Calculated properties

B3LYP-D4/C-PCM with no outer waters predicts that [Rh(NH3)(H2O)5]3+ (solvent: water) (six-coordinate octahedral, total spin 0) has a length of the Rh–ammine bond of 2.025 Å, a length of the shortest Rh–OH₂ bond of 2.044 Å and a length of the longest rhodium–water bond of 2.096 Å.